DFT results

Cu2NiFeS4 (P-42m) by r2SCAN → shear modulus 28 GPa, Young's modulus 76 GPa
Ba3 Ir1 O9 Ru1 Zn1 (P-3m1, #164) by HSE06 → calculated band gap 1.33 eV
carborundum (Pnma, #62) by r2SCAN → bulk modulus 220 GPa; vs experimental value: SiC (β (cubic), F-43m): bulk modulus 224 GPa
Se8 Tb6 Th1 (C2/m, #12) by r2SCAN → shear modulus 42 GPa, Young's modulus 106 GPa
Cs1 Pd2 Te3 (R-3m, #166) by r²SCAN+rVV10 → net moment 0.00 μB/atom
Al20 Mo9 Zn7 (100) surface (C2/m, #12) by r2SCAN → work function 4.50 eV
baria (P6_3/mmc, #194) by r2SCAN → bulk modulus 61 GPa; vs experimental value: BaO (Fm-3m): bulk modulus 68.5 GPa
Sc3BC3 (P4/mmm) by r²SCAN+rVV10 → energy of formation -0.70 eV/atom
F3 Li1 Sr2 Te1 (P4/nmm, #129) by r2SCAN → net moment 0.00 μB/atom
Ir1 Mo2 Nb3 Te8 (P1, #1) by r²SCAN+rVV10 → energy of formation -0.41 eV/atom
LiNi2H3 (I4/mmm) by r2SCAN → energy of formation -0.14 eV/atom
Fe1 Mg6 Ni1 O8 (I4/mmm, #139) by r²SCANh → energy of formation -2.62 eV/atom
AcCuBi2 (I4/mmm), (101) surface by r²SCAN+rVV10 → surface energy 0.85 J/m2
Rb16B8O21 (P1) by HSE06 → calculated band gap 4.79 eV
Ni2Al3Si (I4/mmm), (001) surface, no spin by r2SCAN → surface energy 0.69 J/m2
Ac3MgIr (Cmcm) by r²SCAN+rVV10 → mean surface energy of the equilibrium shape 0.75 J/m², share of the equilibrium shape on its main form of face 22 %, flatness of the equilibrium shape 1.29, elongation of the equilibrium shape 1.12, sphericity of the equilibrium shape 0.92, formation energy of a 5 nm particle -0.120 eV per atom
B1 Ni12 Pd4 (Cmcm, #63) by r2SCAN → density 9.74 g/cm³, energy above competing phases 74 meV/atom, cohesive energy 4.61 eV/atom, states at Fermi level 0.69 per eV per atom
Mg14Rh6IrCu21 (P-1) by r2SCAN → shear modulus 48 GPa, Young's modulus 127 GPa
Cu6 K1 O8 (I4/mmm, #139) by r2SCAN → density 4.08 g/cm³, energy above competing phases 134 meV/atom, cohesive energy 3.82 eV/atom, states at Fermi level 0.58 per eV per atom
Bi1 F3 In2 O3 (131) surface (P2_1/c, #14), a different cut by r2SCAN → surface energy 0.61 J/m2
Hf1 O5 Sc2 (110) surface (Cmc2_1, #36), against: GaAs by band alignment (HSE06, as a correction to r²SCAN) → barrier for electrons from GaAs by HSE06 3.15 eV, barrier for holes from GaAs by HSE06 1.99 eV, limiting barrier from GaAs by HSE06 at the most stable face 1.99 eV
Ba1 Ge2 La1 Pd4 Si2 (P4/mmm, #123) by r²SCAN, harmonic → lowest optical phonon at Γ (negative if imaginary) by r2SCAN 63 cm⁻¹, highest phonon at Γ without the LO shift by r2SCAN 342 cm⁻¹, lowest phonon among the waves that double the cell (negative if imaginary) by r2SCAN 16 cm⁻¹, most imaginary phonon (negative, or 0 if there is none) by r2SCAN 0 cm⁻¹, top of the phonon spectrum by r2SCAN 342 cm⁻¹, mean phonon frequency by r2SCAN 141 cm⁻¹
Ge1 Hf2 Ni2 Sn1 (P-4m2, #115) by r²SCAN+rVV10 → net moment 0.00 μB/atom
T′-neodymium copper oxide by r2SCAN → energy of formation -2.83 eV/atom